hydroxylated wz-ZnO(0001) with 5.6 bridging OH per nm², reaction O-SnMe3* + H2O → O-SnMe2(OH)* + CH4 (co-reactant's ligand exchange; following O-H* + SnMe4 → O-SnMe3* + CH4; the grafted Sn is bonded to one O of the surface), 1.08 nm² cell by r²SCAN+rVV10 (remark: the polar slab has an unscreened field; the saddle covers only a later part of the step) -> d(Sn–O) at the TS (bond formed) 2.07 Å, d(H–O) at the TS (bond formed) 0.99 Å, d(H–C) at the TS (bond formed) 1.45 Å, transition-state interatomic distance of the O–H bond broken in the reaction, smaller of two values 1.21 Å, TS bond length of the longer of the two O–H bonds that are cleaved 2.90 Å, transition-state interatomic distance of the Sn–C bond broken in the reaction 2.53 Å
(101) face of α-cristobalite (SiO2) bearing 4.9 single silanols (≡Si–OH) per square nanometre, reaction O-SnCl3* + H2O → O-SnCl2(OH)* + HCl (co-reactant's ligand exchange; following O-H* + SnCl4 → O-SnCl3* + HCl; the grafted Sn is bonded to one O of the surface), 1.63 nm² cell by r²SCAN+rVV10 -> TS bond length of the new Sn-O bond 1.97 Å, TS bond length of the new H-O bond 1.00 Å, TS bond length of the new H-Cl bond 1.38 Å, interatomic O-H distance at the TS for the shorter of two bonds that break 1.49 Å, transition-state O-H bond length, longer of the two bonds broken 1.61 Å, saddle-point distance R(Sn···Cl) of the bond broken in the reaction 3.39 Å